r2SCAN predicts that orthorhombic Ca5Ga2As6 (Pbam, no. 55) has a mass per unit volume of 4.22 g/cm³, a decomposition energy (negative if stable) of -16 meV/atom and a cohesive energy Ec of 3.69 eV per atom. Experimentally, it has a density of 4.218 g/cm³ (orthorhombic, X-ray density).
HSE06 predicts that rhombohedral Hf2Os3Sb2 (R3m, no. 160) has a computed bandgap of 0.5 eV.
r²SCAN+U+rVV10 gives tetragonal Tl4Fe3Cl12 (I4/mmm, no. 139) a mass per unit volume of 4.97 g/cm³.
r2SCAN gives orthorhombic LiPtGe (Pnma, no. 62) (no spin) a V/N of 16 Å³/atom.
r2SCAN gives orthorhombic WRuB (Cmcm, no. 63) a magnetic moment of 0.0 μB/atom.
r²SCAN+rVV10 predicts that Rb3Lu3Te2S4 (P-3m1) has a mass per unit volume of 5.62 g/cm³, a decomposition energy (negative if stable) of 42 meV/atom and a cohesive energy Ec of 4.70 eV per atom.
PBE gives orthorhombic CrSiS3 (Cmce, no. 64) a V/N of 22 Å³/atom.
r2SCAN gives monoclinic LiTaTeO6 (P21, no. 4) a mass per unit volume of 6.70 g/cm³ and a cohesive energy Ec of 5.29 eV per atom.
r2SCAN predicts that orthorhombic GaRhI6 (Fdd2, no. 43) has a magnetic moment of 0.0 μB/atom.
r2SCAN gives trigonal LaMg2FeH8 (P-3m1, no. 164) a V/N of 9 Å³/atom.
HSE06 gives tetragonal RbMnO2 (I-42d, no. 122) a computed minimum direct band gap of 0.91 eV.
PBE gives tetragonal Th2PuAl2 (P4/mbm, no. 127) a magnetic moment of 0.0 μB/atom.